Simulation summary

According to r2SCAN, Ni substituting for Rh in YRhPt (C2/m) (substituted fraction x = 1/12) has an electronic DOS in a window of about ±0.4 eV centered on the Fermi energy of 0.707 states/eV per atom. According to r2SCAN, Cd substituting for vanadium (site 1 of 3) in pentavanadium octasulfide (C2/m) (substituted fraction x = 1/10) has an electronic DOS in a window of about ±0.4 eV centered on the Fermi energy of 0.431 states/eV per atom, a spin polarization P close to the Fermi level of 14.57 %, a total spin moment m_s of the cell of 12.15 μ_B and a maximum site-projected spin moment of 1.736 μ_B. At the vdW-DF2 level, PtAu2 (11-20) (P-3m1) (4.3 Å thick) shows a workfunction of 5.1 eV. According to r2SCAN, SrAu2ZnAl (F222) has a cell length a of 6.102 Å, a unit-cell edge length b of 6.140 Å, a c-axis lattice parameter of 11.46 Å, a density of 8.881 g/cc, an avg. NN distance r_NN of 2.753 Å and a mean bond length at the Al site for 4-fold coordination of 2.599 Å. At the PET-OMat-S (machine-learned potential) level, CoCu4Al5 (0 1 0) (C2/m) (8.0 Å thick) shows a specific surface energy of 1.5 J m⁻². According to PBEsol, In3GaAl2AsSb5 (P1) (remark: doubtful: the gap is so narrow that the bands may be inverted) has a reciprocal of the direction-averaged inverse hole effective mass of 0.047 m_e. According to r2SCAN, Hf substituting for Ti in TiPdGe (P-62m) (11.1% Hf doping) has an electronic DOS in a window of about ±0.4 eV centered on the Fermi energy of 0.554 states/eV per atom. At the rev-vdW-DF2 level, Ti3Rh (0 0 1) (Cmcm) (8.8 Å thick) shows an electronic DOS in a window of about ±0.2 eV centered on the Fermi energy of 1.291 states/eV per atom. At the revTPSS level, a neutral Cd vacancy (site 1 of 2) in CdO (Pmmn) (24-atom cell) shows a total spin moment m_s of the cell of 2 μ_B and a maximum site-projected spin moment of 0.487 μ_B. At the MVS level, Fe substituting for Mg (4-fold site) in magnesium boronitride (P63/mmc) (substituted fraction x = 1/18) shows a total spin moment m_s of the cell of 4.062 μ_B and a maximum site-projected spin moment of 3.496 μ_B. At the HSE06 level, BaMgGa4 (P6/mmm) (remark: doubtful: it includes the strain energy of another functional's geometry) shows a formation energy from the elements of -0.4 eV atom⁻¹. At the PBEsol level, ZrSnO4 (0 0 1) (C2/c) (5.7 Å thick) shows an ionization energy of 5.6 eV. At the PBEsol level, Ge substituting for In in double perovskite Ba2InSbO6 (substituted fraction x = 1/4) shows a ΔE_sub of 0.7 eV. According to HSE06, MgY2Te4 (0 1 0) (C2/m) (4.3 Å thick) has an ionization energy of 6.4 eV. At the LDA level, chromium diarsenide (1 0 0) (C2/m) (15.3 Å thick) (remark: doubtful: it includes the strain energy of another functional's geometry) shows a specific surface energy of 1.3 J m⁻². At the rVV10 level, TaNb2Se6H3 (Cm) shows a reciprocal of the direction-averaged inverse hole effective mass of 1.627 m_e, a polycrystalline shear modulus in the Voigt-Reuss-Hill approximation of 30.64 GPa, a Young's modulus (Voigt–Reuss–Hill average) of 77.02 GPa, a max. Γ phonon freq. (computed cell) of 1216 cm⁻¹, a mixing energy relative to TaSe2H and NbSe2H in the R3m structure of -0.712 meV per atom and a Poisson's ratio (Voigt–Reuss–Hill average) of 0.257. According to r2SCAN, Ta4TiV3Fe4 (P2/m) has a density of 11.46 g/cc, an avg. NN distance r_NN of 2.529 Å, a cell length a of 4.954 Å, a unit-cell edge length b of 5.048 Å, a c-axis lattice parameter of 6.653 Å and a lattice parameter β (conventional cell) of 90.00 °. According to HSE06, As substituting for O (site 1 of 4) in CuZnP2O7 (C2) (substituted fraction x = 1/28) has a calculated largest spacing between adjacent energy levels near the Fermi level of 1.940 eV, a calculated energy of the lowest unoccupied state relative to the highest occupied state of 1.893 eV, a total spin moment m_s of the cell of 3 μ_B and a maximum site-projected spin moment of 0.806 μ_B. At the HSE06 level, NaCeSe2 (R-3m) shows a maximum site-projected spin moment of 0.989 μ_B. According to MACE-MPA-0 (machine-learned potential), In substituting for Mo (site 1 of 2) in Mo2VSnS8 (P3m1) (1 in 6) (remark: doubtful: it includes the strain energy of another functional's geometry) has a ΔE_sub of 3.5 eV. At the rVV10 level, an ultrathin sheet of Bi3Sb3S4Te5 (P1) (layer number N = 1) shows an electron band mass of 0.12 m_e. According to r2SCAN, W substituting for Ta in TaCo3 (I4/mmm) (substituted fraction x = 1/8) has an electronic DOS in a window of about ±0.4 eV centered on the Fermi energy of 0.878 states/eV per atom, a spin polarization P close to the Fermi level of -61.89 %, a total spin moment m_s of the cell of 22.31 μ_B and a maximum site-projected spin moment of 1.317 μ_B. At the HSE06+D3 level, a sheet of BiSb3Se4Te2 (Cm) (1 layer) (remark: doubtful) shows an ionization energy of 5.9 eV. According to r2SCAN, Ba2CuF6 (Cmce) has a maximum site-projected spin moment of 0.751 μ_B. According to HISS, In3Sn (1 0 0) (I4/mmm) (4.7 Å thick) has a calculated band gap E_g of 0.0 eV. According to r2SCAN, WPt2Ni2 (1 0 0) (C2/m) (9.0 Å thick) has a workfunction of 5.0 eV. According to PBEsol, Co3Cu (1 1 0) (P4/mmm) (8.7 Å thick) has a specific surface energy of 2.6 J m⁻². At the r2SCAN+rVV10 level, Ir2Pt (I4/mmm) shows an electronic DOS in a window of about ±0.4 eV centered on the Fermi energy of 1.137 states/eV per atom. According to r2SCAN, La2Pt3MnSi4 (P-4m2) has an electronic DOS in a window of about ±0.4 eV centered on the Fermi energy of 0.432 states/eV per atom, a spin polarization P close to the Fermi level of 4.72 % and a maximum site-projected spin moment of 3.775 μ_B. At the HSE06 level, the (10-11) surface of Li2CeN2 (P-3m1) (8.0 Å film) shows a calculated band gap E_g of 2.6 eV. According to PET-OMAD-S (machine-learned potential), Zr3NbGa2C2 (P3m1) has a bulk modulus of 132 GPa. According to r2SCAN, a neutral Sr-on-Zn antisite in SrIrZnO5 (C2/c) (32 atoms/cell) has a maximum site-projected spin moment of 1.246 μ_B.